Q: What does r²SCAN on r²SCAN+rVV10 geometries give for one Cl2 molecule in GeSe$_2$ in the amorphous state (most stable location in one simulation box, center-to-nearest-atom distance in undisturbed glass: 3.35 Å, shortest contact: Cl···Se 2.66 Å) (remark: not checked against measurements; a learned potential made the glass; for the intact gas, which may also react with the glass; the gas is partly an ion, which semilocal DFT favours)?
A: The solution energy (relative to the free gas, negative if bound) is -0.06 eV.

Task: estimate the r2SCAN meta-GGA result for P trapped at a vacancy of Si in MoSi2 (space group I4/mmm) (P next to 5 Mo and 9 Si, including the vacancy's formation, P taken from P2 gas, removed Si referred to the pure element) (remark: not checked against measurements; vacancy energies converge slowly with the cell's size in this crystal).
Answer: dissolution energy neglecting zero-point vibrations -0.67 eV and solution energy E$_{sol}$ including zero-point energy -0.64 eV

Task: estimate the optB86b-vdW on r²SCAN geometries result for Os$_{W}$ in tetragonal tungsten disilicide (WSi$_2$) (space group I4/mmm) (chemical-potential range limited by precipitation of the pure elements or by vacancies forming spontaneously, without other compounds as competing phases) (remark: not checked against measurements; may not be converged with the cell's size).
Answer: dissolution energy of Os from bulk Os (W-rich) 0.81 eV and dissolution energy of Os from bulk Os (Si-rich) -0.11 eV

Q: What does r2SCAN meta-GGA give for Al$_{Ru}$ in cubic ruthenium monosilicide (RuSi) (space group Pm$\bar{3}$m) (remark: not checked against measurements; may not be converged with the cell's size)?
A: The defect formation energy of dissolved Al, chemical potentials fixed by bulk Al and bulk Ru is 3.13 eV.

Q: What does r2SCAN meta-GGA give for an additional lithium atom in the amorphous WSi$_2$ matrix (relaxation started from the biggest holes in the network, averaged over sites) (remark: not checked against measurements; a learned potential made the glass)?
A: The E$_{sol}$ (ref. bulk Li) is -0.45 eV.

Task: estimate the optB86b-vdW on r²SCAN geometries result for K$_{Si}$ in cubic trinickel silicide (Ni$_3$Si) (space group Pm$\bar{3}$m) (chemical-potential range limited by precipitation of the pure elements or by vacancies forming spontaneously, without other compounds as competing phases) (remark: not checked against measurements).
Answer: dissolution energy of K from bulk K (Ni-rich) 4.52 eV and dissolution energy of K from bulk K (Si-rich) 6.33 eV

Q: What does PBEsol on r²SCAN geometries give for an extra Ru atom in amorphous La2Hf2O7 (charge +2, Fermi level at mid-gap, mean over cells' lowest sites) (remark: not checked against measurements; a learned potential made the glass; the glass settled further in some cells)?
A: The E$_{sol}$ (ref. bulk Ru) is 3.06 eV and the solution energy relative to an isolated Ru atom is -4.71 eV.

Q: What does r2SCAN meta-GGA give for Ge$_{i}$ in orthorhombic molybdenum mononitride (MoN) (space group Pnma) (remark: not checked against measurements; the perfect host can distort, which makes this less sure; it pushes an atom of N off its site)?
A: The solution energy of Ge relative to bulk Ge is 7.44 eV.

Task: estimate the r2SCAN meta-GGA result for F trapped at a vacancy of W in WC (space group P-6m2) (F next to 2 W and 6 C, including the vacancy's formation, F taken from F2 gas, removed W referred to the pure element) (remark: not checked against measurements).
Answer: dissolution energy neglecting zero-point vibrations 5.30 eV and solution energy E$_{sol}$ including zero-point energy 5.36 eV

Task: estimate the optB86b-vdW on r²SCAN geometries result for Ir$_{Ta}$ in hexagonal Ta$_2$AlC (space group P6$_3$/mmc) (remark: not checked against measurements).
Answer: defect formation energy of dissolved Ir, chemical potentials fixed by bulk Ir and bulk Ta 1.95 eV

Q: What does PBE0-D3(BJ) on r²SCAN+rVV10 geometries give for one Ne atom in Ga$_2$O$_3$ in the amorphous state (most stable location in one simulation box, center-to-nearest-atom distance in undisturbed glass: 2.28 Å, shortest contact: Ne···O 2.46 Å) (remark: not checked against measurements; a learned potential made the glass; bonds of the glass change)?
A: The solution energy (relative to the free gas, negative if bound) is 0.54 eV.

Q: What does r2SCAN meta-GGA give for Os$_{Nb}$ in tetragonal Nb$_4$N$_3$ (space group I4/mmm) (lowest of the nonequivalent sites, elemental-reference or zero-vacancy-energy bounds for the rich limits, equilibrium with other compounds disregarded) (remark: not checked against measurements)?
A: The dissolution energy of Os from bulk Os (Nb-rich) is 2.97 eV and the dissolution energy of Os from bulk Os (N-rich) is 1.34 eV.

Task: estimate the RPBE on r²SCAN geometries result for Zn on Ti's site in TiSi2 (space group Cmcm) (rich limits set by the pure elements or spontaneous vacancies, ignoring other compounds) (remark: not checked against measurements).
Answer: dissolution energy of Zn from bulk Zn (Ti-rich) 3.72 eV and dissolution energy of Zn from bulk Zn (Si-rich) 2.34 eV

Q: What does PBE0-D3(BJ) on r²SCAN+rVV10 geometries give for one H2O molecule in amorphous MgSiO3 (at one cell's lowest site, centred 1.61 Å from the nearest atom of the undisturbed glass, closest contact H to O 1.29 Å) (remark: not checked against measurements; a learned potential made the glass; bonds of the glass change; for the intact gas, which may also react with the glass)?
A: The solution energy (relative to the free gas, negative if bound) is -1.57 eV.

Task: estimate the r²SCAN+rVV10 on rescaled r²SCAN geometries result for interstitial F in VC (space group Fm-3m) (most stable site, F takes a site of C and pushes that atom out, F next to 6 V and 4 C, host C displaced off the lattice sites, F taken from HF with release of H2) (remark: not checked against measurements; run without spin, though r2SCAN would give the crystal moments).
Answer: dissolution energy neglecting zero-point vibrations 2.73 eV and dissolution energy with r2SCAN zero-point correction 2.67 eV

Q: What does PBEsol on r²SCAN geometries give for Au$_{Mo}$ in hexagonal molybdenum phosphide (MoP) (space group P$\bar{6}$m2) (remark: not checked against measurements)?
A: The defect formation energy of dissolved Au, chemical potentials fixed by bulk Au and bulk Mo is 3.59 eV.